Calculated properties

We ran PBEsol ΔSCF on r²SCAN+rVV10 geometries on an S atom (bonded to 2 Si of the surface) of adsorbed atomic S on Si(100)-(2×1), with one Cl on each dimer atom (coverage 0.85 per nm²) (remark: its lab check passed, but had no case like this; a bond of the surface opens) and found that its S 2p3/2 XPS peak position on a binding-energy scale zeroed at the adsorbate-free surface's vacuum level and calibrated with one measured line is 167.43 eV.

When an S atom (bonded to H and C, and to Hf of the surface; donating an H bond to O) of intact adsorbed EtSH on pristine (-111) facet of m-HfO2 (adsorption density 0.76 nm⁻²) is calculated with PBEsol ΔSCF on r²SCAN+rVV10 geometries (remark: its lab check passed, but had no case like this; at best metastable, as a reacted form is lower), the S 2p3/2 XPS peak position on a binding-energy scale zeroed at the adsorbate-free surface's vacuum level and calibrated with one measured line is 168.39 eV.

We ran PBEsol ΔSCF on r²SCAN+rVV10 geometries on an S atom (bonded to H and C, and to Mo of the surface) of intact adsorbed PhSH on Mo(110), with half a layer of O in threefold hollows (2×1) (coverage 0.89 per nm²) (remark: its lab check passed, but had no case like this) and found that its E_B(S 2p3/2) (E_F = 0, calibrated to one experimental line) is 163.87 eV.

We ran RPBE ΔSCF on r²SCAN+rVV10 geometries on an S atom (in F3S; bonded to 3 F, and to Ru of the surface) of reacted SF6 (split into F3S (on Ru) and 3 × F (on Ru)) on pristine Ru(0001) (adsorption density 0.99 nm⁻²) (remark: its lab check passed, but had no case like this; other products may be lower) and found that its E_B(S 2p3/2) (E_F = 0, calibrated to one experimental line) is 167.00 eV.

When an S atom (in F3S; bonded to 3 F, and to 3 Ir of the surface) of reacted SF4 (split into F3S (on Ir) and F (on Ir)) on pristine Ir(111) (adsorption density 0.98 nm⁻²) is calculated with r²SCAN ΔSCF on r²SCAN+rVV10 geometries (remark: its lab check passed, but had no case like this; other products may be lower), the E_B(S 2p3/2) (E_F = 0, calibrated to one experimental line) is 166.12 eV.

When an S atom (bonded to 3 O and C) of intact adsorbed MeSO3H on Al2O3 (amorphous, 7.2 surface OH per nm²) (adsorption density 0.90 nm⁻²) is calculated with PBEsol ΔSCF on r²SCAN+rVV10 geometries (remark: its lab check passed, but had no case like this; one small patch, and a learned potential made the glass; the surface is metastable, as it has a lower form; at best metastable, as a reacted form is lower), the S 2p3/2 XPS peak position on a binding-energy scale zeroed at the adsorbate-free surface's vacuum level and calibrated with one measured line is 173.93 eV.

When the mean line of the regular S atoms inside the monolayer MoS2 in a stack of monolayer MoS2 capped with amorphous SiO2 is calculated with r²SCAN ΔSCF on HSE06+D3(BJ) geometries (remark: one small model of the interface), the core-level S 2p3/2 binding energy (from the valence band maximum of monolayer MoS2, calibrated to one measured line) is 161.06 eV.

We ran PBEsol ΔSCF on r²SCAN+rVV10 geometries on an S atom (in F3S; bonded to 3 F, and to Ni of the surface) of reacted SF6 (split into F3S (on Ni) and 3 × F (on Si)) on clean NiSi(010) (Pnma setting, b the shortest axis) (adsorption density 0.89 nm⁻²) (remark: its lab check passed, but had no case like this; the thin slab distorts; the surface is metastable, as it has a lower form; other products may be lower) and found that its E_B(S 2p3/2) (E_F = 0, calibrated to one experimental line) is 167.35 eV.

When a surface S atom (bonded to H and Zn, and to Hf of the adsorbate; accepting an H bond from S, donating an H bond to S; level with the adsorbate-free surface's top heavy atom) beside the adsorbed product of the step S-H* + Hf(NMe2)4 → S-Hf(NMe2)3* + HNMe2 on zinc-blende ZnS(110), with one H2S for each top Zn, a third of them split into SH and H (adsorption density 0.82 nm⁻²) is calculated with HSE06 ΔSCF on r²SCAN+rVV10 geometries (remark: its lab check passed, but had no case like this; the surface is metastable, as it has a lower form; the product may have lower forms), the S 2p3/2 XPS peak position on a binding-energy scale zeroed at the adsorbate-free surface's vacuum level and calibrated with one measured line is 166.67 eV and the ΔE_B(S 2p3/2) relative to the substrate line is 0.31 eV.

When an S atom (bonded to O and Cl, and to Al of the surface) of intact adsorbed SOCl2 on clean (110)-oriented RuAl surface (adsorption density 1.00 nm⁻²) is calculated with RPBE ΔSCF on r²SCAN+rVV10 geometries (remark: its lab check passed, but had no case like this; partly dissociated, with a bond stretched by over 18%; at best metastable, as a reacted form is lower), the E_B(S 2p3/2) (E_F = 0, calibrated to one experimental line) is 162.92 eV.

We ran PBEsol ΔSCF on r²SCAN+rVV10 geometries on an S atom (bonded to H and C, and to Cu of the surface) of intact adsorbed EtSH on pristine Cu(111) (adsorption density 1.14 nm⁻²) (remark: its lab check passed, but had no case like this) and found that its E_B(S 2p3/2) (E_F = 0, calibrated to one experimental line) is 163.54 eV.

When an S atom (in OS; bonded to O, and to 3 Rh of the surface) of reacted SOCl2 (split into OS (on Rh) and 2 × Cl (on Rh)) on pristine Rh(111) (adsorption density 1.01 nm⁻²) is calculated with r²SCAN ΔSCF on r²SCAN+rVV10 geometries (remark: other products may be lower), the E_B(S 2p3/2) (E_F = 0, calibrated to one experimental line) is 163.92 eV.

We ran r²SCAN ΔSCF on r²SCAN+rVV10 geometries on an S atom (in a molecule with no bond to the surface; bonded to H and C; accepting an H bond from O) of intact adsorbed BuSH on α-cristobalite SiO2(101) with 4.9 Q³ silanols/nm² (adsorption density 0.61 nm⁻²) (remark: its lab check passed, but had no case like this) and found that its S 2p3/2 XPS peak position on a binding-energy scale zeroed at the adsorbate-free surface's vacuum level and calibrated with one measured line is 169.01 eV.

When an S atom (bonded to 2 H, and to Ti of the surface) of intact adsorbed H2S on bare C54-TiSi2(001) (coverage 0.64 per nm²) is calculated with PBEsol ΔSCF on r²SCAN+rVV10 geometries (remark: its lab check passed, but had no case like this; the thin slab distorts; the surface is metastable, as it has a lower form; at best metastable, as a reacted form is lower), the E_B(S 2p3/2) (E_F = 0, calibrated to one experimental line) is 164.23 eV.

When an S atom (bonded to H and C, and to Al of the surface) of intact adsorbed EtSH on clean (10-10)-oriented AlN surface (adsorption density 1.08 nm⁻²) is calculated with HSE06 ΔSCF on r²SCAN+rVV10 geometries (remark: its lab check passed, but had no case like this; at best metastable, as a reacted form is lower), the S 2p3/2 XPS peak position on a binding-energy scale zeroed at the adsorbate-free surface's vacuum level and calibrated with one measured line is 169.46 eV.

We ran HSE06 ΔSCF on r²SCAN+rVV10 geometries on an S atom (in SH; bonded to H, and to Mg of the surface; accepting an H bond from O) of reacted H2S (split into SH (on Mg) and H (on O)) on clean (100)-oriented MgO surface (adsorption density 0.71 nm⁻²) (remark: its lab check passed, but had no case like this; other products may be lower) and found that its S 2p3/2 XPS peak position on a binding-energy scale zeroed at the adsorbate-free surface's vacuum level and calibrated with one measured line is 165.53 eV.